Computed values

formula	space group	system	method	remark	result
bare TiN(100)	-	reaction pyrrole → C4H4N* + H* (by C-H scission, on the surface's metal atoms), 1.16 nm² cell	r2SCAN+rVV10	this method missed its lab check on barriers	barrier height measured from the adsorbed state 1.65 eV; TS energy relative to separated reactants 0.85 eV
RuAl	Pm-3m	Cu on Al's site	r²SCAN	not checked against measurements	formation energy relative to the most stable Cu site in the extreme Ru-rich limit, where a native defect has zero formation energy 0.26 eV; formation energy relative to the most stable Cu site in the extreme Al-rich limit, where a native defect has zero formation energy 2.16 eV; formation energy above that of the most favorable Cu site, for chemical potentials at the middle of their allowed range 1.21 eV
T-phase (P42/nmc) HfO$_2$ (100) film with 8 layers of metal ions and vacuum on both sides	-	orientation referred to a 3.6 Å × 3.6 Å × 5.2 Å cell, in-plane strain ε$_{xx}$ = ε$_{yy}$ = -3%, uncovered faces	r2SCAN+rVV10	not checked against measurements	longitudinal in-plane stress along the cell's 5.00 Å side in an equally strained bulk crystal (tension taken as positive) -13.10 GPa; transverse in-plane stress in an equally strained bulk crystal (⊥ to the cell's 5.00 Å side, tension taken as positive) -9.96 GPa; bulk shear stress magnitude τ at the same strain (in-plane, along the 5.00 Å cell edge) 0.05 GPa
amorphous mixed oxide of indium, gallium and zinc in the atomic proportions 3:2:1	-	Zn atom (neighbours O at 1.93, 1.96 and 2.05 Å; nearest metal Ga at 2.48 Å; 2.25 Å from the defect) at an O vacancy (charge +1; the missing O was bonded to 1 In, 1 Ga and 2 Zn; nearest metals Ga at 1.9 Å, Zn at 2.2 Å, Zn at 2.2 Å, In at 2.4 Å and In at 3.5 Å)	r²SCAN	a learned potential made the glass; it may ionize in a larger cell; this form is never the stable one in HSE06	N$_s$↑ − N$_s$↓ in the atom's PAW sphere 0.069 electrons; p component of the local spin magnetization in the PAW sphere 0.068 electrons; d contribution to the atomic spin moment inside the PAW sphere 0.010 electrons
gaseous SrBr2	-	-	PBE0-D3(BJ)	-	d(Sr-Br), centre to ligand 2.753 Å; central Sr atomic charge from intrinsic atomic orbitals 1.82 e; QTAIM atomic charge q(Sr) at the central atom 1.63 e
junction with 4 monolayers of bcc Ta(110) between two fcc Rh(111) electrodes	-	bottom/middle/top, surface cell ratio 11:9:11, ε$_{max}$ = 0.4%, in-plane rotation of close-packed rows between adjacent crystals 5° (lower interface), 5° (upper interface), leads co-oriented	r²SCAN	an idealized interface	interfacial separation between Ta and the overlying Rh 2.21 Å; smallest Ta–Rh nearest-neighbour separation across the upper Ta/Rh interface 2.59 Å
bare Pt(111)	-	tricarbonyl(trimethylenemethane)ruthenium adsorbed on a full inhibitor layer of ethanol (bound by EtOH → C2H5O* + ½ H2; 4.2 per nm²), less one molecule per cell,, 1.67 nm² cell	optB88-vdW//r2SCAN+rVV10	not checked against measurements	molecular adsorption energy (negative if bound) -0.79 eV
gas-phase reaction MoO2Br2 + Si(OH)(CH3)(OSiH3)2 → MoO2(OSi(CH3)(OSiH3)2)Br + HBr	-	second reactant: a molecular model of a silanol beside a methyl; surface modeled: a low-k organosilicate	PBE0-D3(BJ)//ωB97X-D3(BJ)	not checked against measurements	ΔH‡(298 K) relative to separated reactants on the singlet surface 18.8 kJ/mol
dimerized Si(100)-(2×1) surface saturated with one Cl atom per dimer atom	-	GeH4 adsorbed, 1.18 nm² slab cell, gas phase at 10 Pa	transition-state theory on HSE06-D3(BJ)//r2SCAN+rVV10	not checked against measurements	log10 of the equilibrium fractional coverage by the intact molecule at 250 °C, ignoring reactions -8.1
gas-phase reaction SiH3(hmds) → SiH2 + SiMe3(NHSiMe3)	-	hmds: bis(trimethylsilyl)amido	PBE0-D3(BJ)	-	modulus of the imaginary harmonic frequency of the transition structure 1568 cm-1; Si-H distance of the breaking bond at the TS 1.593 Å; Si-N distance of the breaking bond at the TS 1.938 Å; N-H distance of the forming bond at the TS 1.378 Å
surface-bound Nb(CH$_3$O)$_4$ on silicon-terminated NbSi$_2$(10$\bar{1}$2)	-	-	rev-vdW-DF2	some starts fell apart, so it may be short-lived	d$_{min}$(Nb–Si), adsorbate Nb to surface Si 2.61 Å; nearest-neighbor distance from adsorbate Nb to surface Nb 3.03 Å; d$_{min}$(O–Si), adsorbate O to surface Si 1.72 Å; d$_{min}$(O–Nb), adsorbate O to surface Nb 2.14 Å; longest Nb–O bond in the adsorbed species 2.48 Å; longest C–O bond in the adsorbed species 1.44 Å
Sn substitutional at the Ga site of freestanding single-layer GaS	-	-	HSE06	not checked against measurements	formation energy when neutral (from α-Sn and solid Ga) 2.16 eV
melt-quenched amorphous InGaZnO$_4$ (quench rate 3 K/ps)	-	Ga atom (bonded to 4 O; 2.89 Å from the defect) at an O vacancy holding one H (charge -1; as H on metal; the missing O was bonded to 3 In; nearest metals In at 1.6 Å, In at 2.1 Å, In at 2.2 Å, Ga at 2.9 Å and Ga at 3.5 Å)	r²SCAN	not checked against measurements; a learned potential made the glass; metals trap two of the electrons, and in HSE06 such forms are almost never as stable as charge +1; without the cell's charged background, about 0.2 eV higher per unit of positive charge; with the core hole its sign may differ	initial-state ΔBE(Ga 1s) vs. the Ga mean in the defect-free film -0.01 eV; Ga 1s binding energy shift in the initial-state approximation, relative to the same atom without the defect -0.01 eV
BaTl$_4$	C2/m	r2SCAN-relaxed structure, b < c < a	LAK + Boltzmann transport with a constant mean free path	not checked against measurements	transverse orbital magnetoresistance ratio averaged over three axes for field times mean free path of 100 T nm 5.4 %; transverse orbital magnetoresistance ratio averaged over three axes for field times mean free path of 1000 T nm 120 %; orbital magnetoresistance with field parallel to current (average of three axes, B times mean free path = 100 T nm) 2.7 %; orbital magnetoresistance with field parallel to current (average of three axes, B times mean free path = 1000 T nm) 41 %
interstitial Cr inside the layer in free-standing monolayer 2H-WSe2	-	-	HSE06	the same atoms are lower as another defect; such sites, shapes and spins missed their lab check	overall spin moment when the charge is +2 0.0 μB; d(Cr–W) to the nearest neighbour at q = +2 2.32 Å; atomic charge of Cr by Bader partitioning, total charge +2 0.70 e; overall spin moment when the charge is +1 1 μB; d(Cr–W) to the nearest neighbour at q = +1 2.32 Å; atomic charge of Cr by Bader partitioning, total charge +1 0.72 e
clean α-Al$_2$O$_3$(0001)	-	surface O atom (bonded to 5 Al; 2.2 Å below the adsorbate-free surface's top heavy atom; one of 2 alike) beside reacted CF3COOH (split into C2F3O2 (on Al) and H (on O)), surface concentration Γ = 0.73 nm⁻²	HSE06 ΔSCF on r2SCAN+rVV10 geometries	its lab check passed, but had no case like this; other products may be lower	O 1s core-level binding energy (CLBE, from the surface's pre-adsorption vacuum level, aligned to one measured peak) 535.65 eV; O 1s core-level shift with respect to the substrate line 0.42 eV
clean Mo(110)	-	C atom (bonded to H and 2 C, and to Mo of the surface; one of 4 alike) of intact adsorbed MgCp2, surface concentration Γ = 0.89 nm⁻²	r2SCAN ΔSCF on r2SCAN+rVV10 geometries	its lab check passed, but had no case like this; partly dissociated, with a bond stretched by over 18%	Fermi-referenced C 1s XPS binding energy calibrated to a single measured peak 283.79 eV
gas-phase dissociation InH(OiPr)⁺ → InH⁺ + OiPr	-	-	ωB97M-V//ωB97X-D3(BJ)	not checked against measurements	D(0 K) 3.20 eV
SiN(CH$_3$)$_2$_ad → N(CH$_3$)$_2$_ad + Si_ad on Si-terminated CoSi$_2$ (111)	-	-	r2SCAN+rVV10//rev-vdW-DF2	not checked against measurements	reaction energy with each species adsorbed separately 0.14 eV
an isolated pair of neutral B and Tc atoms	-	lowest electronic state found, spin-unrestricted	scalar-relativistic r2SCAN	-	N$_α$ − N$_β$ at R = 0.9 Å 2; N$_α$ − N$_β$ at R = 1 Å 2; N$_α$ − N$_β$ at R = 1.1 Å 2; N$_α$ − N$_β$ at R = 1.2 Å 2; N$_α$ − N$_β$ at R = 1.3 Å 2
Ir(211): cyclo[C(CHCH)CCHCHCH]* → cyclo[C(CCH)CCHCHCH]* + H*	-	-	harmonic transition-state theory on r2SCAN+rVV10//rev-vdW-DF2	the same calculation in rev-vdW-DF2 missed its lab check on barriers	log10 k$_{fwd}$ (s⁻¹) at 200 °C 8.1; log10 k$_{fwd}$ (s⁻¹) at 300 °C 9.0; log10 k$_{fwd}$ (s⁻¹) at 400 °C 9.7; base-10 logarithm of the per-site reverse rate constant in s⁻¹ at 300 °C and unit coverages 3.6
zinc oxide (ZnO)	-	Se atom occupying an O lattice site, charge q = 0, n$_{def}$ = 1×10²⁰ cm⁻³	r2SCAN + T-matrix and Boltzmann transport	this method missed its lab check	average phonon-defect scattering rate at 1.5 THz 8.3 ns⁻¹; average phonon-defect scattering rate at 2 THz 86 ns⁻¹; average phonon-defect scattering rate at 3 THz 45 ns⁻¹; average phonon-defect scattering rate at 4 THz 42 ns⁻¹
SF$_5$ + F channel of gas-phase SF$_6$ dissociation	-	-	r2SCAN-D4//ωB97X-D3(BJ)	not checked against measurements	bond dissociation energy at 0 K 4.16 eV
α-cristobalite SiO2(101) with 4.9 single silanols per nm²	-	C atom (in C16H36MgN4; bonded to 2 N and C; one of 2 alike) of reacted bis(N,N'-diisopropylacetamidinato)magnesium (turned into C16H36MgN4 (with H2 from the slab, on O)), coverage 0.61 per nm²	r2SCAN ΔSCF on r2SCAN+rVV10 geometries	its lab check passed, but had no case like this; other products may be lower	C 1s core-level binding energy (CLBE, from the surface's pre-adsorption vacuum level, aligned to one measured peak) 293.07 eV
hexagonal lanthana	P$\bar{3}$m1	F at an interstitial site	DD-RSH-CAM	a lower state may be missing; r2SCAN misplaces the host's 4f levels; the host's gap may be too wide; the guest may have taken a host atom's site; this method missed its lab check	ε(+/-) − E$_v$ 2.47 eV; E$_c$ − ε(+/-) 3.82 eV
adlayer of iPr-dad on Ni/Si-terminated NiSi(111)	-	1.54 nm² cell, iPr-dad: 1,4-diisopropyl-1,4-diazabutadiene	RPBE//rev-vdW-DF2	not checked against measurements; the surface itself rearranges; a forced packing, past saturation	mean energy of adsorption per adsorbed species at 3.2 nm⁻² (more negative = stronger binding, zero = unbound) 2.78 eV
CuCl$_2$ (001)	-	reaction Cu(acac)* + Cl* + Hacac(g) → Cu(acac)2* + HCl(g) at a top Cu atom (originally bonded to 4 Cl), cell area 1.67 nm²	rev-vdW-DF2//r2SCAN+rVV10	not checked against measurements; a lower magnetic state may exist; a state is an ion pair, not a neutral adsorbed molecule; a state may be metastable; an electron also moves, which the equation doesn't show; its electronic state is in doubt	reaction energy of ligand uptake -0.16 eV
amorphous mixed oxide of indium, gallium and zinc in the atomic proportions 2:2:1	-	O atom (bonded to 3 In and 1 Ga; to 2 In and 1 Ga without the defect; 3.74 Å from the defect) at interstitial H (charge -1; as a hydroxyl; nearest metals In at 2.6 Å, In at 2.6 Å, In at 2.8 Å, Zn at 3.1 Å and In at 3.2 Å)	r²SCAN	such values missed their lab check; a learned potential made the glass; metals trap two of the electrons, and in HSE06 such forms are almost never as stable as charge +1; includes a lasting rearrangement of the glass	oxygen-17 quadrupolar coupling C_Q -4.55 MHz; quadrupolar asymmetry parameter η$_Q$ 0.74
an O vacancy with added F near the interface of amorphous Al2O3 on amorphous InGaZn4O7	-	0.2 Å into the amorphous Al2O3 from interface 1	r²SCAN	one site in one model; a nearby site is lower; a lower state of another sort isn't counted; not checked against measurements	detachment energy of fluorine as a free atom, with the charge state staying at +1 6.27 eV
Ta monomer at an A step (square microfacet) on Ru(0001)	-	-	transition-state theory on r2SCAN+rVV10 with PBEsol's prefactor	this method missed its lab check on barriers; the slab's magnetism may be an artefact	hopping rate per path along the step edge, at its foot, at 25 °C 0.00014 s⁻¹; hopping rate per path along the step edge, at its foot, at 100 °C 0.27 s⁻¹; hopping rate per path along the step edge, at its foot, at 250 °C 1500 s⁻¹; hopping rate per path along the step edge, at its foot, at 400 °C 180000 s⁻¹
molybdenum disilicide (MoSi$_2$)	-	(110) slab, C11b structure, unreconstructed	LDA on rescaled PBEsol geometries	not checked against measurements	surface energy σ 2.50 J m⁻²
Cu substituting for Al at the Σ3 (111)[1$\bar{1}$0] symmetric tilt grain boundary in IrAl with the CsCl structure	-	area per solute atom of 0.62 nm²	r²SCAN	not checked against measurements; the fracture surfaces are metastable	Rice-Wang change in work of separation per solute atom, solute at its most stable site on either fracture surface (negative if embrittling) 0.14 eV; work of separation with solute minus that without, per area (solute at the most stable site of either fracture surface) 0.04 J m⁻²; segregation energy at the free surface for the solute in its preferred site on either fracture surface, zero at a substitutional site in bulk IrAl (negative = segregates) 0.90 eV